{"formula": "P substituting for Sc at the Σ5 (310)[001] symmetric tilt grain boundary in L12 Al₃Sc", "case": "with 0.95 solute atoms per square nanometre", "xc": "RPBE", "remark": "not checked against measurements", "segregation energy from the same sort of site in bulk Al₃Sc (negative if bound) at the most stable site [eV]": -1.36}